Computed values

Calculations on wurtzite-type Zn0.67Mg0.33O substituted with sodium on 8.33% of the cation sites and compensating oxygen vacancies on 4.17% of the oxygen sites (zero pressure, one Zn28Mg16Na4O46 SQS) with r²SCAN+rVV10 (remark: not checked against measurements) yield a thickness-extensional coupling factor squared, k_t² of 17.2 %.